DFT results

bare (0001)-oriented cobalt surface, surface Co atom (bonded to 9 Co, and to Ga of the adsorbate; level with the adsorbate-free surface's top heavy atom; one of 3 alike) beside reacted GaCl3 (split into ClGa (on Co) and 2 × Cl (on Co)), surface concentration Γ = 1.19 nm⁻² | r2SCAN+rVV10 (remark: other products may be lower) | shortest bond length Co-Co: 2.40 Å | longest bond length Co-Co: 2.50 Å | bond length Co-Ga (to the adsorbate): 2.41 Å